Calculated properties

r2SCAN+rVV10 run on Cr1 Te4 V2 in #8 finished: max. atomic moment = 3.32 μB, saturation magnetization = 0.55 T, modulus of the electron spin polarization P(EF) = 95 %, FM stabilisation energy against the most favourable competing order = 17 meV per magnetic atom
r2SCAN+U run on Al1 F5 Fe1 in #71 finished: max. atomic moment = 3.42 μB, saturation magnetization = 0.00 T, FM stabilisation energy against the most favourable competing order = -1 meV per magnetic atom
r²SCAN run on Bi1 Si2 Sr5 in #140 (remark: the magnetic order is undecided) finished: max. atomic moment = 0.05 μB, saturation magnetization = 0.04 T, modulus of the electron spin polarization P(EF) = 37 %
r²SCAN run on As4 Mn3 Rh1 in #6 finished: max. atomic moment = 3.18 μB, saturation magnetization = 0.74 T
r²SCAN run on Ca3NbO6 in R-3 (remark: the magnetic order is undecided) finished: max. atomic moment = 0.18 μB, saturation magnetization = 0.08 T, modulus of the electron spin polarization P(EF) = 100 %, FM stabilisation energy against the most favourable competing order = 3 meV per magnetic atom
HSE run on Cr2 Li1 O12 P3 in #9 finished: max. atomic moment = 1.67 μB, saturation magnetization = 0.22 T, FM stabilisation energy against the most favourable competing order = 1 meV per magnetic atom
HSE run on vanadium dioxide(B) (remark: the magnetic order is undecided) finished: max. atomic moment = 0.80 μB, saturation magnetization = 0.00 T, FM stabilisation energy against the most favourable competing order = -1 meV per magnetic atom
r2SCAN+U run on As2 Co2 O5 in #2 (remark: the magnetic order is undecided) finished: max. atomic moment = 2.60 μB, saturation magnetization = 0.29 T, FM stabilisation energy against the most favourable competing order = -3 meV per magnetic atom